Computed values

α-Al$_2$O$_3$ [R$\bar{3}$c], Si–vacancy defect pair ($\mathrm{Si_{Al}}$–$\mathrm{V_{Al}}$), charge -1, spin 1/2, about C1 symmetry, nucleus: Al with 6 O at 1.86 to 1.94 Å, 1.89 Å from the atom with the most spin
functional: DD-PBE0 on HSE06 geometries
²⁷Al quadrupolar coupling constant: -3.84 MHz
local spin population from Voronoi analysis: -0.005 electrons

zinc blende Si$_{0.5}$Ge$_{0.5}$, vacancy–F defect pair ($\mathrm{V_{Ge}}$–$\mathrm{F_{i}}$), an ordered alloy, charge -1, spin 1, about Cs symmetry, nucleus: Si with 4 Ge at 2.39 to 2.40 Å, 2.39 Å from the atom with the most spin, mean of 2 alike
functional: r²SCAN on HSE06 geometries
local spin population from Voronoi analysis: 0.035 electrons

gaseous P(iPr)Cl2
functional: PBE0-D3(BJ)
dipole moment μ: 2.46 D
highest occupied molecular orbital eigenvalue, ε$_{HOMO}$: -7.32 eV
computed H-L gap: 6.42 eV
zero-point energy (ZPE): 256.9 kJ/mol
S° at T = 298 K: 381 J/(mol K)
harmonic wavenumber of the most intense infrared absorption: 510 1/cm

amorphous mixed oxide of indium, gallium and zinc in the atomic proportions 1:4:1, Ga atom (bonded to 4 O at 1.83 to 1.89 Å), defect-free, melt-quenched sample 1
functional: r²SCAN with semicore states
remark: such values missed their lab check; a learned potential made the glass
⁷¹Ga quadrupole coupling constant (C_Q): -22.5 MHz